[LDA] V2CAsP in P2/m: formation energy = -0.48 eV/atom
[PBEsol] CuAu-ordered InGaP2 in P-4m2: highest zone-centre vibration of the computed cell = 340.8 cm⁻¹, energy of mixing from InP and GaP in the F-43m structure = 24.14 meV/atom
[WC] Ti3Ir2CuGa2Al in Amm2: density of states within about 0.2 eV of the Fermi level = 0.439 states/eV per atom
[r²SCAN+D3(BJ)] BeZnAt4 in C2: volume = 39.3 Å³/atom
[MS1] Sc2TaNbGe2 (scandium tantalum niobium germanide) in P-4m2: density of states within about 0.2 eV of the Fermi level = 0.927 states/eV per atom
[PBEsol] Ga4AlP5 in Imm2: lowest optical phonon at the zone centre (negative if imaginary) = 80.48 cm⁻¹, mean electronic relative permittivity = 10.12, mean lattice thermal conductivity at 300 K = 47.34 W/(m K), mean lattice thermal conductivity at 300 K with a single isotope of each element = 48.84 W/(m K), long-wavelength refractive index (mean over directions) = 3.181
[LDA] Mg2SnGeO6 in R3: mean electron effective mass = 0.33 m_e
[AM05] Ti3Fe2Ga3 intermetallic in P-62m: density of states within about 0.4 eV of the Fermi level = 0.725 states/eV per atom
[r2SCAN] zinc orthosilicate (Zn2SiO4) in Cmc21: formation energy = -2.02 eV/atom; vs measured: Zn2SiO4 (willemite, R-3): formation enthalpy -391.9 kcal/mol, or -2.428 eV/atom (298 K)
[HSE06] Zn6HgS6Se in R3m: calculated band gap = 1.91 eV
[r2SCAN] Ti3Mo2Ni intermetallic in P4/mmm: volume = 15.0 Å³/atom
[r2SCAN] magnesia (MgO), -0.8% [110] uniaxial strain: calculated smallest direct gap = 5.708 eV; vs measured: unstrained MgO (rocksalt, Fm-3m): band gap 7.77 eV (300 K)
[PBEsol] RbBeCl3 (rubidium beryllium chloride) in Cmc21, +0.8% [001] uniaxial strain: lowest optical phonon at the zone centre (negative if imaginary) = 33.95 cm⁻¹, mean electronic relative permittivity = 2.555, long-wavelength refractive index (mean over directions) = 1.598
[PBEsol+U] BaTaBiO6 (barium tantalum bismuth oxide) in P312: mean electron effective mass = 0.47 m_e
[PBEsol] BaCa intermetallic in Cmmm (remark: without LO-TO splitting): highest zone-center phonon frequency = 123 cm-1
[HSE06] CdYZn4 intermetallic in P6/mmm, using the MgYZn4 cell parameters: density of states within about 0.2 eV of the Fermi level = 0.371 states/eV per atom